DFT results

[r2SCAN meta-GGA] monoclinic SrY2Ni4Ga2 in C2/m, neutral V_Ni defect (9-fold site), cell size N_atoms = 27: average DOS within approximately ±0.4 eV of the Fermi level = 0.635 states/eV per atom
[DFT-LDA] cubic BeCu3S4 in P-43m (remark: doubtful: it includes the strain energy of another functional's geometry): formation energy per atom = -0.49 eV atom⁻¹